Calculated properties

Q: What does AM05 give for CaFe3O4 (space group Pm-3m) (remark: doubtful: it includes the strain energy of another functional's geometry)?
A: The enthalpy of mixing ΔH_mix from the Fm-3m end members CaO and FeO is 108.2 meV/atom.